Q: What does rev-vdW-DF2 give for monoclinic ordered SnS₀.₂₅Se₀.₆₂₅Te₀.₁₂₅ (space group Pm)?
A: The directionally averaged hole effective mass (harmonic mean) is 0.422 m_e.

Task: estimate the DFT (LDA) result for ScInN2 (space group R-3m).
Answer: directionally averaged hole effective mass (harmonic mean) 0.397 m_e

Q: What does DFT-PBEsol give for InAl3As4 (space group P-43m)?
A: The directionally averaged hole effective mass (harmonic mean) is 0.183 m_e.

Task: estimate the DFT (LDA) result for Mg2HgZnTe4 (space group R3m).
Answer: directionally averaged hole effective mass (harmonic mean) 0.187 m_e

Task: estimate the DFT-r2SCAN result for monoclinic Al₃AsP₂ (space group Cm).
Answer: directionally averaged hole effective mass (harmonic mean) 0.423 m_e

Task: estimate the AM05 result for orthorhombic ordered Sc₀.₅In₀.₂₅Al₀.₂₅N (space group Pmmm).
Answer: directionally averaged hole effective mass (harmonic mean) 0.335 m_e

Task: estimate the DFT-r2SCAN result for tetragonal HfO₈Sn₃ (space group I4̄2m).
Answer: directionally averaged hole effective mass (harmonic mean) 1.594 m_e

Task: estimate the PBE+D3(BJ) result for trigonal Se₄SnZr (space group P3̄m1) (+2.4% biaxial strain parallel to (0001), zero out-of-plane strain) (remark: doubtful: the gap is so narrow that the bands may be inverted).
Answer: directionally averaged hole effective mass (harmonic mean) 0.456 m_e

Task: estimate the DFT-r2SCAN result for YAgSTe (space group Pmm2) (-2% biaxial strain in the (001) plane).
Answer: directionally averaged hole effective mass (harmonic mean) 0.630 m_e, energy relative to the unstrained structure 6.292 meV atom⁻¹ and mean in-plane stress σ_∥ (positive = tensile) -1.931 GPa

Q: What does DFT (LDA) give for monoclinic ordered Hf₀.₅Zr₀.₅O₂ (space group P2₁/m) (ε_[100] = -1%, uniaxial) (remark: doubtful)?
A: The directionally averaged hole effective mass (harmonic mean) is 1.832 m_e.

Q: What does DFT-PBEsol give for orthorhombic GaNb₂O₈Sc (space group C222) (remark: doubtful)?
A: The directionally averaged hole effective mass (harmonic mean) is 7.011 m_e.

Task: estimate the rev-vdW-DF2 result for h-BN (space group P63/mmc) (remark: doubtful).
Answer: directionally averaged hole effective mass (harmonic mean) 1.145 m_e